{"compound": "AgInS2", "space_group": "P3m1", "method": "DFT-PBEsol", "remark": "doubtful: the average over energy may be far from the value at the Fermi level itself, and can even change the other way", "DOS near E_F (about ±0.2 eV) [states/eV per atom]": 0.179}